Simulation summary

Calculations on tantalum vanadium tungsten nitride (TaVWN3) (space group Amm2) (-1.2% uniaxial strain parallel to [001]) with TPSS yield a density of states N(E) averaged over approximately EF ± 0.2 eV of 0.414 states/eV per atom. With PW91, we obtain for Fe5Mo3 intermetallic (space group Im-3m) a magnetization M of 1.16 μB per atom.